Calculated properties

Calculations on a substitutional O impurity at the As site in zinc-blende GaAs (1×10²⁰ cm⁻³ neutral defects, each with 1 unpaired electron and oxygen relaxed off-center) with HSE06 (partly with r2SCAN force constants) + T-matrix and Boltzmann transport (remark: the same calculation in r2SCAN missed its lab check; leaves out scattering by the defect's spin or reorientation) yield a lattice thermal conductivity (T = 300 K, boundary mean free path Λb = 20 nm) of 5.43 W m-1 K-1, a lattice thermal conductivity (T = 300 K, boundary mean free path Λb = 100 nm) of 9.78 W m-1 K-1 and a lattice thermal conductivity (T = 300 K, boundary mean free path Λb = 1000 nm) of 15.4 W m-1 K-1. With HSE06 (partly with r2SCAN force constants) + T-matrix and Boltzmann transport, we obtain for a substitutional As impurity at the O site in sapphire (Al2O3) (1E20 defects/cm3 of charge +5, As shifted off its lattice site (interstitial-like, adjacent vacancy), no phonon scattering by carriers, direction-averaged) (remark: the same calculation in r2SCAN missed its lab check on dopants that give free carriers; the defect's scattering is probably a little low; rough, as an atom is too loosely held to be harmonic) a lattice thermal conductivity at 300 K with defect scattering from force-constant changes only of 21.9 W m-1 K-1.